Computed values

crystal  symmetry  system  theory  remark  result  experimental value
Al1 Ru1 Ta1  Cmcm  -  PBEsol  -  min. optical phonon freq. at Γ (imag. as negative) 106.6 1/cm; total EPC strength λ 0.592; electronic mean free path at T = 300 K 5.201 nm  -
Cd1 Mg1 Se1 Te3 Zn2  Cm  -  r²SCAN  -  average distance from Te to its 4 nearest neighbors 2.728 Å; average distance from Se to its 4 nearest neighbors 2.563 Å  -
Mg1 Mn1 Si1  P4/nmm  -  r2SCAN+rVV10  -  atomic volume 15.6 A^3/atom  -
6R-lead iodide  R-3m  -  G0W0+BSE  -  refractive index at λ = 589 nm from the Bethe–Salpeter equation 2.799  PbI2 (P-3m1): refractive index = 2.7
Sb1 V6 Zn1  Pm-3  -  PET-OMat-S (machine-learned potential)  -  min. optical phonon freq. at Γ (imag. as negative) 90.24 1/cm  -
Sn3GeSi6  R3m  +1.12% shear strain between [0001] and [11-20]  r²SCAN  -  average nearest-neighbor distance 2.451 Å; shortest Ge–X distance (X in the first shell) 2.382 Å; distance from Ge to its farthest first-shell neighbor 2.572 Å  -
BaPdAgCd  R3m  -  MACE-MPA-0 (machine-learned potential)  -  E_f -0.40 eV atom⁻¹  -
Hf1 Mo2 Si2 Zr1  Cm  keeping the HfZrTa2Si2 lattice  PBEsol  -  resistivity ρ at 300 K 57.0 uOhm cm  -
Ge1 La1 Mn2 Si1  I4mm  -  SevenNet-0 (machine-learned potential)  -  E_f -0.53 eV atom⁻¹  -
Bi1 La2 N1  P4/nmm  -  r²SCAN  -  electronic density of states near the Fermi level (within about 0.2 eV) 0.080 states/eV per atom  -
Au2S  Pn-3m  +1.6% uniaxial strain along [111]  WC  doubtful: the result may owe much to the strain of another method's geometry  calculated bandgap 1.78 eV  -
C2 La1 N1 Sc2  P-3m1  -  PBEsol  -  min. optical phonon freq. at Γ (imag. as negative) 114.1 1/cm  -
MgZnS2  P-4m2  -1% biaxial strain in the (001) plane  r²SCAN  -  strain energy per atom 1.010 meV/atom; half-trace of the in-plane stress tensor (compression negative) -0.750 GPa  -
Cd1 Na1 P1 S4  I-4  -  mBJ  -  calculated bandgap 4.17 eV  -
Be2 Cd2 Se1 Te3  Fmm2  -  mBJ  doubtful  CBM effective mass 0.27 m_e  -
Al2 B1 La1 Os2  P4/mmm  -  optB88-vdW  without LO-TO splitting  ω_max(Γ) 593 1/cm  -
Ga2AlBSb4  P-42m  -  LDA  without LO-TO splitting  ω_max(Γ) 487 1/cm  -
alpha-strontium metasilicate  C2/c  biaxially strained by +3.6% in the (001) plane, cell otherwise fixed  DD-r2SCANH  -  calculated lowest direct bandgap 8.387 eV  -
CdZn3Te4  P-4m2  -1.6% biaxial strain in the (001) plane  r²SCAN  -  atomic volume 29.7 A^3/atom  -
Se2 Te6 Ti1 Zr3  P2/m  biaxially strained by +2% in the (001) plane, cell otherwise fixed  LDA  -  calculated bandgap 0.00 eV  -
Hf2 N1 Zn1  R-3m  biaxially strained by -2.4% in the (0001) plane  MS-B86bl  -  atomic volume 14.9 A^3/atom  -
As1 Ga2 In1 Sb2  P3m1  -  vdW-DF-cx  -  electronic density of states near the Fermi level (within about 0.2 eV) 0.082 states/eV per atom  -
TlO3Cl  R3m  -  HSE06  doubtful: it relaxed to a cell whose proportions differ from the given one's by over 8%  calculated bandgap 5.59 eV  -
FrCsBaSrF6  F-43m  -  MS1  -  atomic volume 24.3 A^3/atom  -